Calculated properties

r²SCAN predicts that Hf2ZrN4 (space group Cmcm) has a maximum phonon frequency of 736 1/cm, an ω_LO,max at Γ of 728 1/cm, a centroid of the phonon DOS of 362 1/cm, a Debye temperature θ_D from the average phonon frequency of 694 K, a max. phononic bandgap width of 0 1/cm and an E_ZPE of 67.3 meV per atom.

r2SCAN+rVV10 gives Ga5As3Se3 (space group Pmm2) a maximum phonon frequency of 299 1/cm, an ω_LO,max at Γ of 299 1/cm, a centroid of the phonon DOS of 173 1/cm, a Debye temperature θ_D from the average phonon frequency of 331 K, a max. phononic bandgap width of 0 1/cm and an E_ZPE of 32.1 meV per atom.

r²SCAN predicts that YFe4Al8 (space group I4/mmm) has a maximum phonon frequency of 409 1/cm, a centroid of the phonon DOS of 248 1/cm, a Debye temperature θ_D from the average phonon frequency of 476 K, a max. phononic bandgap width of 0 1/cm, an E_ZPE of 46.2 meV per atom and an isochoric specific heat capacity (298 K) of 0.541 J g⁻¹ K⁻¹.

r2SCAN+rVV10 gives TcO3F (space group P21/c) a maximum phonon frequency of 1028 1/cm, an ω_LO,max at Γ of 1028 1/cm, a centroid of the phonon DOS of 404 1/cm, a Debye temperature θ_D from the average phonon frequency of 775 K, a max. phononic bandgap width of 324 1/cm and an E_ZPE of 75.1 meV per atom.

r²SCAN gives BaMgTaN3 (space group Cmcm) a maximum phonon frequency of 860 1/cm and an ω_LO,max at Γ of 858 1/cm.

r2SCAN+U+rVV10 predicts that FeNF2 (space group C2/m) has a maximum phonon frequency of 2407 1/cm.

r²SCAN predicts that K2Li(NH2)3 (space group P42/m) has a maximum phonon frequency of 3457 1/cm, a centroid of the phonon DOS of 906 1/cm, a Debye temperature θ_D from the average phonon frequency of 1738 K, a max. phononic bandgap width of 1788 1/cm, an E_ZPE of 168.5 meV per atom and an isochoric specific heat capacity (298 K) of 1.42 J g⁻¹ K⁻¹.

r²SCAN gives In3O3(PO4) (space group R3m) a maximum phonon frequency of 1106 1/cm, an ω_LO,max at Γ of 1106 1/cm, a centroid of the phonon DOS of 403 1/cm, a Debye temperature θ_D from the average phonon frequency of 773 K, a max. phononic bandgap width of 170 1/cm and an E_ZPE of 74.9 meV per atom.

r2SCAN+rVV10 gives As2OS2 (space group P1) a maximum phonon frequency of 770 1/cm, an ω_LO,max at Γ of 770 1/cm, a centroid of the phonon DOS of 249 1/cm, a Debye temperature θ_D from the average phonon frequency of 478 K, a max. phononic bandgap width of 78 1/cm and an E_ZPE of 46.3 meV per atom.

r2SCAN+rVV10 gives Bi2Sn3S8 (space group C2/m) (remark: has imaginary modes; may be too low, without LO-TO splitting) a maximum phonon frequency of 332 1/cm.

r²SCAN predicts that InF3 (space group R-3c) has a maximum phonon frequency of 602 1/cm, an ω_LO,max at Γ of 602 1/cm, a centroid of the phonon DOS of 262 1/cm, a Debye temperature θ_D from the average phonon frequency of 503 K, a max. phononic bandgap width of 60 1/cm and an E_ZPE of 48.8 meV per atom.

r²SCAN gives Ba7Pt(BO3)6 (space group R-3) a maximum phonon frequency of 1345 1/cm, an ω_LO,max at Γ of 1342 1/cm, a centroid of the phonon DOS of 450 1/cm, a Debye temperature θ_D from the average phonon frequency of 863 K, a max. phononic bandgap width of 205 1/cm and an E_ZPE of 83.7 meV per atom.

r²SCAN predicts that Na2PtH4 (space group I4/mmm) has a maximum phonon frequency of 2109 1/cm, a centroid of the phonon DOS of 696 1/cm, a Debye temperature θ_D from the average phonon frequency of 1334 K, a max. phononic bandgap width of 775 1/cm, an E_ZPE of 129.3 meV per atom and an isochoric specific heat capacity (298 K) of 0.411 J g⁻¹ K⁻¹.

r²SCAN gives Ta2C (space group Pbcn) a maximum phonon frequency of 720 1/cm, a centroid of the phonon DOS of 317 1/cm, a Debye temperature θ_D from the average phonon frequency of 608 K, a max. phononic bandgap width of 352 1/cm, an E_ZPE of 59.0 meV per atom and an isochoric specific heat capacity (298 K) of 0.159 J g⁻¹ K⁻¹.

r²SCAN gives Li4WO5 (space group P-1) a maximum phonon frequency of 859 1/cm, an ω_LO,max at Γ of 858 1/cm, a centroid of the phonon DOS of 390 1/cm, a Debye temperature θ_D from the average phonon frequency of 749 K, a max. phononic bandgap width of 0 1/cm and an E_ZPE of 72.6 meV per atom.

r2SCAN+rVV10 gives RbCuCl3 (space group P63/mmc) (remark: has imaginary modes; may be too low, without LO-TO splitting) a maximum phonon frequency of 268 1/cm.